compound  system  theory  remark  energy relative to the bulk rutile (P42/mnm) phase and free HCl at 0 K [meV per cation]  energy of the crystal that it was cut from relative to the bulk rutile (P42/mnm) phase [meV per cation]
free-standing slab model of the anatase (I41/amd) TiO2 (101) surface containing 4 cation layers  2×1 lateral supercell (A = 39 Å²), top and bottom surfaces each carrying 2 HCl  r2SCAN+rVV10  not checked against measurements; these methods wrongly put other TiO2 phases below rutile  -78.9  -4.3